DFT results

Task: estimate the RPBE result for HCHO on unpassivated, bare Ir(111) (associative (non-dissociative) adsorption at 0.98 nm⁻²) (remark: at best metastable, as a reacted form is lower in r2SCAN+rVV10).
Answer: shortest interfacial C-Ir bond, adsorbate C to substrate Ir 2.11 angstrom